Calculated properties

A Ga atom (bonded to 4 O at 1.79 to 1.87 Å) in amorphous Ga$_2$O$_3$ (a-Ga$_2$O$_3$) (quenched, defect-free, sample ID 7) was studied in r²SCAN with semicore states (remark: such values missed their lab check; a learned potential made the glass), where its NQCC C_Q for Ga-71 equals -20.9 MHz.
A Ga atom (bonded to 4 O; 3.89 Å from the defect) at an O vacancy (charge +2; the missing O was bonded to 2 Ga and 1 Zn; nearest metals Ga at 1.8 Å, Zn at 2.5 Å, Ga at 2.6 Å, Ga at 2.7 Å and Ga at 3.4 Å) in amorphous Ga-Zn oxide (Ga:Zn = 1:1) was studied in r2SCAN (remark: such values missed their lab check; a learned potential made the glass; includes a lasting rearrangement of the glass), where its NQCC C_Q for Ga-71 equals -19.3 MHz and its asymmetry parameter of the nuclear quadrupole interaction equals 0.53.
A Ga atom (bonded to 4 O at 1.83 to 2.01 Å) in In-Ga-Zn oxide (amorphous, 1:4:1 metal atomic ratio) (quenched, defect-free, sample ID 7) was studied in r²SCAN with semicore states (remark: such values missed their lab check; a learned potential made the glass; the sign means little, as η is near 1), where its NQCC C_Q for Ga-71 equals 28.1 MHz.
A Ga atom (bonded to 4 O; 3.95 Å from the defect) at an O vacancy holding one H (charge +1; as H on metal; the missing O was bonded to 3 Ga; nearest metals Ga at 1.6 Å, Ga at 1.9 Å, Ga at 2.3 Å, Ga at 3.2 Å and Ga at 3.6 Å) in amorphous Ga-Zn oxide (Ga:Zn = 5:1) was studied in r2SCAN (remark: such values missed their lab check; a learned potential made the glass; includes a lasting rearrangement of the glass), where its NQCC C_Q for Ga-71 equals -13.4 MHz and its asymmetry parameter of the nuclear quadrupole interaction equals 0.22.
A Ga atom (bonded to 4 O at 1.80 to 1.90 Å) in amorphous In-Ga oxide (In:Ga = 1:5) (defect-free, quenched sample 6) was studied in LAK on r²SCAN geometries (remark: such values missed their lab check; a learned potential made the glass; the sign means little, as η is near 1), where its NQCC C_Q for Ga-71 equals -19.2 MHz.
A Ga atom (bonded to 4 O at 1.84 to 1.87 Å) in amorphous Ga-Zn-O with Ga:Zn = 2:1 (quenched, defect-free, sample ID 7) was studied in r²SCAN with semicore states (remark: such values missed their lab check; a learned potential made the glass), where its NQCC C_Q for Ga-71 equals -16.9 MHz.
Within HSE06 on r²SCAN geometries, a Ga atom (bonded to 4 O; 3.53 Å from the defect) at an O vacancy with one H 3.4 Å away (charge +1; as H on metal; the missing O was bonded to 1 In and 3 Ga; the metals nearest to the vacant site are Ga at 1.8 Å, Ga at 2.0 Å, Ga at 2.2 Å, In at 2.7 Å and Ga at 3.3 Å) in amorphous In-Ga-O with In:Ga = 1:2 (remark: such values missed their lab check; a learned potential made the glass) is found to have a NQCC C_Q for Ga-71 of 27.5 MHz.
Within LAK on r²SCAN geometries, a Ga atom (bonded to 4 O at 1.82 to 1.87 Å) (the higher in coupling of 2 such) in In-Ga-Zn oxide (amorphous, 2:3:1 metal atomic ratio) (quenched, defect-free, sample ID 5) (remark: such values missed their lab check; a learned potential made the glass) is found to have a NQCC C_Q for Ga-71 of 7.5 MHz.